niobium trialuminide (NbAl3) [I4/mmm], F interstitial defect, 1 bar F2 atmosphere, in the absence of compound formation / r2SCAN+rVV10 on rescaled r2SCAN geometries (remark: not checked against measurements; beyond the dilute limit, so only a formal value) / log10 of the solubility in F atoms per host atom (100 °C): 6.0 / log10 of the solubility in F atoms per host atom (400 °C): 1.5 / log10 of the solubility in F atoms per host atom (800 °C): -0.5
copper (Cu) [Fm-3m], F trapped at a vacancy, vacancies in thermal equilibrium, HF and H2 partial pressures of 1 bar each, neglecting compound formation / r2SCAN+rVV10 on rescaled r2SCAN geometries (remark: not checked against measurements; it has a very soft mode at the vacancy, so its vibrations are rough) / log10 of the solubility in F atoms per host atom (100 °C): -29.6 / log10 of the solubility in F atoms per host atom (400 °C): -17.4 / log10 of the solubility in F atoms per host atom (800 °C): -11.6
tantalum nitride (TaN) [P-62m], F interstitial defect, 1 bar F2 atmosphere, in the absence of compound formation / RPBE on rescaled r2SCAN geometries (remark: not checked against measurements) / log10 of the solubility in F atoms per host atom (400 °C): -2.7 / log10 of the solubility in F atoms per host atom (800 °C): -3.6
Ir [Fm-3m], F trapped at a vacancy, vacancies in equilibrium, under 1 bar of F2, if no compound forms / RPBE on rescaled r2SCAN geometries (remark: not checked against measurements) / log10 of the solubility in F atoms per host atom (100 °C): -30.3 / log10 of the solubility in F atoms per host atom (400 °C): -18.1 / log10 of the solubility in F atoms per host atom (800 °C): -12.3
TiSi [Pnma], interstitial F, under 1 bar of F2, if no compound forms / r2SCAN+rVV10 on rescaled r2SCAN geometries (remark: not checked against measurements; beyond the dilute limit, so only a formal value) / log10 of the solubility in F atoms per host atom (100 °C): 3.7 / log10 of the solubility in F atoms per host atom (400 °C): -0.1 / log10 of the solubility in F atoms per host atom (800 °C): -1.7
TiN [Fm-3m], interstitial F, under 1 bar of F2, if no compound forms / RPBE on rescaled r2SCAN geometries (remark: not checked against measurements) / log10 of the solubility in F atoms per host atom (100 °C): -42.8 / log10 of the solubility in F atoms per host atom (400 °C): -25.9 / log10 of the solubility in F atoms per host atom (800 °C): -18.1
titanium aluminide (TiAl) [P4/mmm], F interstitial defect, p(HF) = p(H2) = 1 bar, assuming no compound formation / r2SCAN (remark: not checked against measurements; run without spin, though r2SCAN would give the crystal moments) / log10 of the solubility in F atoms per host atom (100 °C): -14.2 / log10 of the solubility in F atoms per host atom (400 °C): -10.0 / log10 of the solubility in F atoms per host atom (800 °C): -7.9
TiAl3 [I4/mmm], interstitial F, under 1 bar of F2, if no compound forms / RPBE on rescaled r2SCAN geometries (remark: not checked against measurements; beyond the dilute limit, so only a formal value) / log10 of the solubility in F atoms per host atom (100 °C): 8.9 / log10 of the solubility in F atoms per host atom (400 °C): 3.2 / log10 of the solubility in F atoms per host atom (800 °C): 0.6
platinum dialuminide (PtAl2) [Fm-3m], F interstitial defect, 1 bar F2 atmosphere, in the absence of compound formation / r2SCAN+rVV10 on rescaled r2SCAN geometries (remark: not checked against measurements; a lower, broken-up form of the interstitial isn't counted; beyond the dilute limit, so only a formal value) / log10 of the solubility in F atoms per host atom (100 °C): 21.3 / log10 of the solubility in F atoms per host atom (400 °C): 10.3 / log10 of the solubility in F atoms per host atom (800 °C): 5.4